the Bethe-Salpeter equation (on r2SCAN's bands) run on CuAlGeS4 (space group I-4), gap: HSE06 finished: BSE binding energy of the lowest singlet exciton = 0.373 eV, energy separation from S_1 to the first bright excitonic state = 116 meV, energy difference ΔE between the first non-dark singlet state and the lowest singlet state = 45 meV, total oscillator strength of the lowest bright exciton = 1.00 per nm³, first bright exciton's oscillator strength in its most strongly absorbed polarisation = 3.0 per nm³, singlet–triplet energy gap ΔE_ST = 75.2 meV
r2SCAN+U run on Ca2CuSb2O8 (space group C2/m) (remark: without scattering by spins) finished: BTE-calculated LTC along the a axis at 300 K using r2SCAN+U = 6.40 W/mK, r2SCAN+U phonon thermal conductivity in the b direction at 300 K from the Boltzmann transport equation = 12.72 W/mK, c-axis lattice thermal conductivity at 300 K from the Boltzmann transport equation with r2SCAN+U = 8.12 W/mK, largest principal value of the r2SCAN+U BTE lattice thermal conductivity tensor at 300 K = 12.72 W/mK, average lattice thermal conductivity of the isotopically pure crystal at 300 K (BTE, r2SCAN+U) = 9.28 W/mK
r²SCAN run on O'3-NaNiO2 finished: G = 81 GPa, elastic modulus = 202 GPa
r2SCAN+rVV10 run on LiGeSbSe3 (space group P1) finished: compression modulus = 32 GPa
r2SCANh run on Pr2SiO4(CN2) (space group P-1) (remark: 4f moments left out) finished: magnetization M = 0.0 μB/atom
r2SCAN+U run on CuZnW2O8 (space group P1) (remark: without scattering by spins) finished: BTE-calculated LTC along the a axis at 300 K using r2SCAN+U = 3.73 W/mK, r2SCAN+U phonon thermal conductivity in the b direction at 300 K from the Boltzmann transport equation = 5.87 W/mK, c-axis lattice thermal conductivity at 300 K from the Boltzmann transport equation with r2SCAN+U = 2.84 W/mK, largest principal value of the r2SCAN+U BTE lattice thermal conductivity tensor at 300 K = 6.09 W/mK, average lattice thermal conductivity of the isotopically pure crystal at 300 K (BTE, r2SCAN+U) = 4.21 W/mK
r²SCAN run on CsGeB3O7(100) surface (space group Pna2_1) finished: γ_surf = 0.5 J/m^2
Slack's formula on r2SCAN's elastic constants run on Ca4ZrO6 (space group R-3c) finished: lattice thermal conductivity at 300 K from the Slack model = 2.9 W/mK
r2SCAN+rVV10 run on La3CuCl3 (space group Pm-3m) finished: magnetization M = 0.0 μB/atom
linear response in r2SCAN run on nickeline (NiAs) (space group P6_3/mmc) finished: total EPC strength = 0.47
Boltzmann equation in r2SCAN run on scheelite LuVO4, temperature: 300, grain: 20 finished: κ_l,avg (300 K, phonon BTE, r2SCAN) = 6.29 W/mK, smallest eigenvalue of the κ_L tensor at 300 K (r2SCAN-BTE) = 5.42 W/mK, κ_L,max/κ_L,min at 300 K (r2SCAN, BTE) = 1.24, mean fractional phonon linewidth at T = 300 K from r²SCAN Boltzmann transport calculations = 1.81 %, proportion of κ_L due to wave-like phonon tunnelling at 300 K (Boltzmann equation, r2SCAN) = 5.73 %, average lattice thermal conductivity at 300 K for a grain size of 20 nm (r2SCAN) = 2.92 W/mK; vs experiment: LuVO4 (zircon type, I41/amd): thermal conductivity = 9.77 W/(m K) (along c)
r²SCAN run on thenardite (Na2SO4) (space group Fddd) finished: density = 2.72 g cm⁻³, formation energy with respect to competing phases = -145 meV per atom, atomization energy per atom = 4.31 eV per atom; vs experiment: density = 2.7 g/cm³ (thenardite, specific gravity), cohesive energy = 2877.2 kJ/mol (enthalpy of atomisation at 298.15 K)
phonons at Γ and the response to a field (r2SCAN+rVV10) run on Hg2Zn2TeS3 (space group C2) finished: static dielectric constant ε_s (AMSET input) = 15.2, effective PO phonon energy ħω_PO = 20 meV
r2SCAN, for the best-conducting or the mean polarisation run on Zr3Si2 (space group P4/mbm) (remark: above a zero of ε1 at 1.21 eV that is too damped to count) finished: ħω_p of the lowest plasmon (most conductive polarisation or polarisation average) = 17.92 eV
r²SCAN run on Sr3Ga (space group P6_3/m) finished: density = 3.44 g cm⁻³, formation energy with respect to competing phases = 14 meV per atom, atomization energy per atom = 2.30 eV per atom, DOS at the Fermi level = 0.45 per eV per atom
r²SCAN run on Sc5Tc (space group C2/m) finished: density = 3.95 g cm⁻³, formation energy with respect to competing phases = 24 meV per atom, DOS at the Fermi level = 0.56 per eV per atom